DFT results

At the DFT-LDA level, He_{i}^{0} in GeO2 (germanium(IV) oxide) [I-42d] (24-atom cell, Ge-rich) (remark: doubtful: it includes the strain energy of another functional's geometry) shows a formation energy of 0.10 eV.
According to HLE17, a (001) film of Mg2ZnO3 (about 13 Å thick ({100} on the underlying cubic axes)) has a calculated smallest direct gap of 3.385 eV.
According to optB88-vdW, Zr_{i}^{0} in Ca2ZrPd9 [P4/mmm] (24-atom cell, from the pure elements) (remark: doubtful: it includes the strain energy of another functional's geometry) has a formation energy of 2.55 eV.
At the HSE level, Cd substituting for Sn (next to 6 In and 6 Sn) in In7Sn5 [Pmm2] (1 in 15) shows a density of states within about 0.4 eV of the Fermi level of 0.409 states/eV per atom.
According to vdW-DF2, Al substituting for Ga (site 2 of 2) in In4Ga3Sb7 [I-4m2] (1 in 6) (remark: doubtful: it includes the strain energy of another functional's geometry) has a substitution energy of -0.38 eV.
According to PET-OMat-S (machine-learned potential), Ge_{Al} (next to 10 Al and 3 Co) in Co2Al5 [P6_3/mmc] (1 in 20) has a substitution energy of 0.72 eV.
According to r²SCAN, Sr_{La}^{0} (site 2 of 3) in SrLa5In6 [Immm] (24-atom cell, from the pure elements) has a formation energy of 0.29 eV.
At the PET-OMat-S (machine-learned potential) level, Ta10CuPd [P-1] shows a transverse speed of sound in a polycrystal of 1.940 km/s and an elastic Debye temperature of 250.0 K.